Calculated properties

LaCu2 (space group P6/mmm)
functional: GGA-PBE
DOS near E$_F$ (about ±0.2 eV): 0.618 states/eV per atom

ordered Al$_{0.25}$In$_{0.75}$N (space group Cm)
functional: r²SCAN
cell volume per atom: 14.2 Å3/atom